First-principles data

| formula | space group | method | average distance between P and its 4 nearest neighbours [Å] | average distance between As and its 4 nearest neighbours [Å] |
|---|---|---|---|---|
| Hg₂SnGeAs₂P₂ | C2 | r2SCAN meta-GGA | 2.509 | 2.590 |